DFT results

Sc2GaTiO6 (R-3) / r2SCAN+U / volumetric mass density 4.01 g cm⁻³ / signed distance to the hull of all other phases (positive above) 81 meV per atom